Calculated properties

[HSE] orthorhombic Cu2ZnAlF7 in Imma: computed electronic band gap = 2.16 eV
[HSE] tetragonal CuInSiTe4 in I-4: computed electronic band gap = 1.90 eV
[r2SCANh] monoclinic Ba15SrZr12Ti4O48 in Cm: computed electronic band gap = 4.08 eV
[HSE] rhombohedral AlGeSe in R-3m: computed electronic band gap = 1.41 eV
[r²SCAN] ScMo in Fd-3m: computed electronic band gap = 0.00 eV
[HSE] BaSbTe3 in P212121: computed electronic band gap = 0.66 eV
[HSE] tetragonal CsSH in I4/m: computed electronic band gap = 4.56 eV
[HSE] YInN2 in Pmma: computed electronic band gap = 1.35 eV
[HSE] triclinic Y6Bi17WO36 in P1: computed electronic band gap = 1.14 eV
[HSE] orthorhombic TiSnO4 in Cmmm: computed electronic band gap = 3.43 eV
[r²SCAN] tetragonal Ca2NiAl4Sn2 in I4/mmm: computed electronic band gap = 0.00 eV
[HSEsol] zincblende SnTe: computed electronic band gap = 0.14 eV [lab value: SnTe (rock-salt, Fm-3m): band gap = 0.3 eV (0 K, direct)]
[HSE] orthorhombic Pr2(CN2)NBr in Cmmm (remark: 4f levels left out): computed electronic band gap = 2.44 eV
[HSE] Li5TaO5 in C2/m: computed electronic band gap = 5.40 eV
[HSE] chalcopyrite AgGaSe2: computed electronic band gap = 1.39 eV [lab value: band gap = 1.85 eV (chalcopyrite)]
[r2SCAN+rVV10] tetragonal La2SbN in P4/nmm (remark: without spin-orbit coupling): computed electronic band gap = 0.00 eV